Computed values

We ran the RPA on formation and cohesion (on r2SCAN's orbitals) on Hf$_{2}$Zn (I4/mmm) and found that its E$_{coh}$ (RPA) is 4.75 eV atom⁻¹ and its random-phase-approximation (RPA) formation energy is -0.15 eV atom⁻¹.
When SiF$_{4}$ (I-43m) is calculated with HSE, the computed band-gap energy is 10.29 eV.
When ZrRh$_{3}$Ge$_{2}$ (P2$_{1}$/m) is calculated with r²SCAN, the magnetic moment per atom is 0.00 μ_B/atom.
When the (111) surface of La12Ni6Pb (Im-3) (no spin) is calculated with r²SCAN, the surface energy γ is 0.82 J/m^2.